DFT-r2SCAN run on Nb16AgAu (space group C2/m) finished: mean distance from the Nb site to its 14 nearest neighbours = 3.047 Å